Computed values

Compound	Symmetry	Theory	Net magnetic moment [μB per atom]
tetragonal BiSnPt$_6$	#139	DFT (r2SCAN)	0.0